Calculated properties

PET-MAD-S 1.6 (machine-learned potential) run on Po4S5O3 (P-43m) finished: highest phonon frequency at q = 0 for the cell used in the calculation = 299.4 cm^-1